Simulation summary

V₆Pd₃NiAg₂ (C2/m) / HSE06 / DOS near E_F (about ±0.4 eV) 0.527 states/eV per atom / mixing enthalpy with respect to P4/mmm V₂PdAg and P4/mmm V₂PdNi -13.97 meV atom⁻¹